DFT results

* pristine p(2×2)-reconstructed Si(100) with buckled dimers, surface Si atom (bonded to 3 Si, and to N of the adsorbate; 0.2 Å below the adsorbate-free surface's top heavy atom) beside the adsorbed product of the step Hf(NEtMe)4 → Hf(NEtMe)3* + NEtMe*, surface concentration Γ = 0.85 nm⁻²: r²SCAN ΔSCF on r²SCAN+rVV10 geometries (remark: its lab check passed, but had no case like this; the product may have lower forms) Si 2p3/2 binding energy (referenced to the vacuum level of the adsorbate-free surface, calibrated to one measured line) 104.51 eV, ΔBE(Si 2p3/2) vs. the substrate peak 0.27 eV, initial-state component of the Si 2p3/2 binding energy shift with respect to the substrate line 0.07 eV, final-state (screening) contribution to the Si 2p3/2 binding energy shift from the substrate line 0.20 eV
* bare Pnma-NiSi(010) (shortest cell edge along b), surface Si atom (bonded to 4 Ni and Si, and to Zn of the adsorbate; 0.1 Å above the adsorbate-free surface's top heavy atom; one of 2 alike) beside intact adsorbed ZnMe2, surface concentration Γ = 0.89 nm⁻²: PBEsol ΔSCF on r²SCAN+rVV10 geometries (remark: its lab check passed, but had no case like this; the thin slab distorts; the surface is metastable, as it has a lower form; at best metastable, as a reacted form is lower) binding energy Eb of the silicon 2p3/2 level with respect to the Fermi energy after calibration to one experimental line 99.23 eV, ΔBE(Si 2p3/2) vs. the substrate peak -0.53 eV
* pristine molybdenum (110) substrate, Si atom (bonded to O and 3 C) of intact adsorbed SiMe3(OMe), surface concentration Γ = 0.89 nm⁻²: r²SCAN ΔSCF on r²SCAN+rVV10 geometries (remark: its lab check passed, but had no case like this; the hole is probably overscreened in this small cell) binding energy Eb of the silicon 2p3/2 level with respect to the Fermi energy after calibration to one experimental line 101.77 eV
* Ru(0001) with one hcp-bound O atom per four top-layer Ru atoms (2×2 periodicity), Si atom (in ISi; bonded to I, and to O and Ru of the surface) of reacted SiI4 (split into ISi (on O and Ru) and 3 × I (on Ru)), surface concentration Γ = 0.99 nm⁻²: PBEsol ΔSCF on r²SCAN+rVV10 geometries (remark: its lab check passed, but had no case like this; other products may be lower) binding energy Eb of the silicon 2p3/2 level with respect to the Fermi energy after calibration to one experimental line 100.31 eV
* bare Cu(111), Si atom (bonded to H and 3 N) of intact adsorbed SiH(NMe2)3, coverage 1.14 per nm²: r²SCAN ΔSCF on r²SCAN+rVV10 geometries (remark: its lab check passed, but had no case like this) binding energy Eb of the silicon 2p3/2 level with respect to the Fermi energy after calibration to one experimental line 101.18 eV
* α-cristobalite SiO2(101) with 2.4 OSiMe3 and 2.4 OH per nm², surface Si atom (bonded to O and 2 C, and to N of the adsorbate; 1.2 Å below the adsorbate-free surface's top heavy atom) beside reacted Sn(NMe2)4 (split into C4H12N2Sn (with no bond to the surface), C2H6N (on Si) and C3H9N (with CH3 from the slab, with no bond to the surface)), coverage 0.61 per nm²: r²SCAN ΔSCF on r²SCAN+rVV10 geometries (remark: its lab check passed, but had no case like this; one of several forms of this termination; other products may be lower) Si 2p3/2 binding energy (referenced to the vacuum level of the adsorbate-free surface, calibrated to one measured line) 105.69 eV, ΔBE(Si 2p3/2) vs. the substrate peak -2.16 eV, initial-state component of the Si 2p3/2 binding energy shift with respect to the substrate line -1.69 eV, final-state (screening) contribution to the Si 2p3/2 binding energy shift from the substrate line -0.47 eV
* pristine Si0.5Ge0.5(100) with buckled dimers in a p(2×2) arrangement, surface Si atom (bonded to 3 Ge, and to S of the adsorbate; 0.5 Å below the adsorbate-free surface's top heavy atom) beside reacted H2S (split into SH (on Si) and H (on Ge)), surface concentration Γ = 0.82 nm⁻²: PBEsol ΔSCF on r²SCAN+rVV10 geometries (remark: its lab check passed, but had no case like this; one random arrangement of the alloy; other products may be lower) Si 2p3/2 binding energy (referenced to the vacuum level of the adsorbate-free surface, calibrated to one measured line) 104.72 eV, ΔBE(Si 2p3/2) vs. the substrate peak 0.43 eV
* hydroxyl-terminated α-Al2O3(0001) at a bridging OH coverage of 15.3 nm⁻², Si atom (in Cl5Si2; bonded to 3 Cl and Si) of the adsorbed product of the step O-H* + Si2Cl6 → O-Si(SiCl3)Cl2* + HCl (SiCl3 = trichlorosilyl), surface concentration Γ = 0.73 nm⁻²: PBEsol ΔSCF on r²SCAN+rVV10 geometries (remark: its lab check passed, but had no case like this; the product may have lower forms) Si 2p3/2 binding energy (referenced to the vacuum level of the adsorbate-free surface, calibrated to one measured line) 105.87 eV
* clean Si-Co-Si trilayer-terminated CoSi2(111), surface Si atom (bonded to 3 Co and 2 Si, and to Ta of the adsorbate; 0.1 Å above the adsorbate-free surface's top heavy atom) beside reacted Ta(NMe2)5 (split into C8H24N4Ta (on Co and Si) and C2H6N (on Si)), surface concentration Γ = 0.91 nm⁻²: PBEsol ΔSCF on r²SCAN+rVV10 geometries (remark: its lab check passed, but had no case like this; other products may be lower) binding energy Eb of the silicon 2p3/2 level with respect to the Fermi energy after calibration to one experimental line 98.99 eV, ΔBE(Si 2p3/2) vs. the substrate peak -0.59 eV
* bare (0001) face of beta-Si3N4, surface Si atom (bonded to 3 N, and to N of the adsorbate; 0.1 Å below the adsorbate-free surface's top heavy atom) beside the adsorbed product of the step SiMe3(NMe2) → SiMe3* + NMe2*, surface concentration Γ = 0.67 nm⁻²: HSE06 ΔSCF on r²SCAN+rVV10 geometries (remark: its lab check passed, but had no case like this; the surface is metastable, as it has a lower form; the product may have lower forms) Si 2p3/2 binding energy (referenced to the vacuum level of the adsorbate-free surface, calibrated to one measured line) 107.22 eV, ΔBE(Si 2p3/2) vs. the substrate peak 0.41 eV
* bare, unpassivated (110) NiAl, Si atom (bonded to H and N, and to 2 Ni of the surface) of intact adsorbed SiH3(NMe2), surface concentration Γ = 1.08 nm⁻²: RPBE ΔSCF on r²SCAN+rVV10 geometries (remark: its lab check passed, but had no case like this) binding energy Eb of the silicon 2p3/2 level with respect to the Fermi energy after calibration to one experimental line 100.69 eV
* bare, unpassivated (110) RuAl, Si atom (in C4H11NSi; bonded to H and N, and to 2 Ru and Al of the surface) of reacted SiH3(NEt2) (split into C4H11NSi (on Al and Ru) and 2 × H (on Ru)), surface concentration Γ = 1.00 nm⁻²: PBEsol ΔSCF on r²SCAN+rVV10 geometries (remark: its lab check passed, but had no case like this; other products may be lower) binding energy Eb of the silicon 2p3/2 level with respect to the Fermi energy after calibration to one experimental line 99.40 eV
* bare Ir(111), Si atom (in H3NSi3; bonded to H and N, and to 2 Ir of the surface; one of 2 alike) of reacted trisilylamine (split into H3NSi3 (on Ir) and 6 × H (on Ir)), coverage 0.98 per nm²: RPBE ΔSCF on r²SCAN+rVV10 geometries (remark: its lab check passed, but had no case like this; other products may be lower) binding energy Eb of the silicon 2p3/2 level with respect to the Fermi energy after calibration to one experimental line 100.20 eV
* pristine rhodium (111) substrate, Si atom (in C2H6Si; bonded to 2 C, and to 3 Rh of the surface) of reacted SiMe3Cl (split into C2H6Si (on Rh), CH3 (on Rh) and Cl (on Rh)), surface concentration Γ = 1.01 nm⁻²: r²SCAN ΔSCF on r²SCAN+rVV10 geometries (remark: its lab check passed, but had no case like this; other products may be lower) binding energy Eb of the silicon 2p3/2 level with respect to the Fermi energy after calibration to one experimental line 99.23 eV
* clean amorphous InGaZnO4, Si atom (in ClH2Si; bonded to 2 H and Cl, and to O of the surface) of reacted SiH2Cl2 (split into ClH2Si (on O and Zn) and Cl (on Ga)), surface concentration Γ = 0.86 nm⁻²: PBEsol ΔSCF on r²SCAN+rVV10 geometries (remark: its lab check passed, but had no case like this; one small patch, and a learned potential made the glass; other products may be lower) Si 2p3/2 binding energy (referenced to the vacuum level of the adsorbate-free surface, calibrated to one measured line) 107.86 eV
* H-terminated 4H-SiC(0001) (one H per surface Si), surface Si atom (bonded to 3 C, and to Hf of the adsorbate; 0.1 Å above the adsorbate-free surface's top heavy atom) beside the adsorbed product of the step Si-H* + HfCl4 → Si-HfCl3* + HCl, surface concentration Γ = 1.02 nm⁻²: PBEsol ΔSCF on r²SCAN+rVV10 geometries (remark: its lab check passed, but had no case like this; the product may have lower forms) Si 2p3/2 binding energy (referenced to the vacuum level of the adsorbate-free surface, calibrated to one measured line) 104.92 eV, ΔBE(Si 2p3/2) vs. the substrate peak -0.66 eV